Calculated properties

At the a dielectric-dependent hybrid + spin-orbit coupling level, SrHfO<sub>3</sub>/PbZr<sub>x</sub>Ti<sub>1−x</sub>O<sub>3</sub> (x = 0.5), pseudomorphic on SrZr<sub>0.5</sub>Hf<sub>0.5</sub>O<sub>3</sub>(001) shows a hole barrier from the first layer into the second of -1.30 eV, a computed first layer's gap of 6.44 eV and a computed second layer's gap of 3.14 eV.

At the a dielectric-dependent hybrid + spin-orbit coupling level, SrTiO3/AgTaO3 on LaGaO3(001) shows a hole barrier from the first layer into the second of -0.302 eV, a computed first layer's gap of 3.46 eV and a computed second layer's gap of 3.27 eV.

At the a dielectric-dependent hybrid + spin-orbit coupling level, β-(Al<sub>x</sub>Ga<sub>1−x</sub>)<sub>2</sub>O<sub>3</sub> (x = 0.125)/β-Al<sub>1.25</sub>In<sub>0.25</sub>Ga<sub>0.5</sub>O<sub>3</sub>, pseudomorphic on β-AlIn<sub>0.5</sub>Ga<sub>0.5</sub>O<sub>3</sub>(001) (remark: this method failed a lab check: barrier for holes) shows a hole barrier from the first layer into the second of 0.295 eV.

At the HSE06 + spin-orbit coupling level, Al<sub>x</sub>Ga<sub>1−x</sub>N (x = 0.375)/GaN, pseudomorphic on Al<sub>0.0625</sub>Ga<sub>0.9375</sub>N(0001) (remark: this method failed a lab check: barrier for holes) shows a hole barrier from the first layer into the second of -0.254 eV.

At the HSE06 + spin-orbit coupling level, Al<sub>x</sub>Ga<sub>1−x</sub>N (x = 0.625)/Al<sub>x</sub>Ga<sub>1−x</sub>N (x = 0.875), pseudomorphic on Al<sub>0.625</sub>Ga<sub>0.375</sub>N(0001) (remark: this method failed a lab check: barrier for holes) shows a hole barrier from the first layer into the second of 0.149 eV.

According to a dielectric-dependent hybrid + spin-orbit coupling, β-Al<sub>0.25</sub>In<sub>0.25</sub>Ga<sub>1.5</sub>O<sub>3</sub>/β-AlIn<sub>x</sub>Ga<sub>1−x</sub>O<sub>3</sub> (x = 0.5), pseudomorphic on β-AlIn<sub>0.5</sub>Ga<sub>0.5</sub>O<sub>3</sub>(−201) (remark: this method failed a lab check: barrier for holes) has a hole barrier from the first layer into the second of -0.0570 eV.

According to a dielectric-dependent hybrid + spin-orbit coupling, β-Ga<sub>2</sub>O<sub>3</sub>/β-AlGaO<sub>3</sub>, pseudomorphic on β-Ga<sub>2</sub>O<sub>3</sub>(−201) (remark: this method failed a lab check: barrier for holes) has a hole barrier from the first layer into the second of 0.154 eV.

At the HSE06 + spin-orbit coupling level, ZnS<sub>1−x</sub>Te<sub>x</sub> (x = 0.5)/AlAs, pseudomorphic on GaAs<sub>0.71</sub>P<sub>0.29</sub>(110) shows a hole barrier from the first layer into the second of -0.0570 eV, a computed first layer's gap of 2.21 eV and a computed second layer's gap of 1.83 eV.